Calculated properties

Formula	System	Functional	Remark	C-Al separation at the saddle point (bond formed in the reaction) [Å]	Al-F separation at the saddle point (bond formed in the reaction) [Å]	Interatomic Al-C distance in the activated complex (bond cleaved by the reaction) [Å]	Interatomic F-Al distance in the activated complex (bond cleaved by the reaction) [Å]	Minimum possible magnitude of the TS imaginary frequency [cm^-1]
α-AlF3(01-12) at its sixfold site	ligand transfer F* + AlCl(CH3)2 → CH3* + AlFCl(CH3), which hands CH3 to a top Al atom (originally bonded to 6 F), 1.92 nm² cell	r²SCAN+rVV10	the saddle may be that of another motion	3.30	1.82	1.96	2.45	159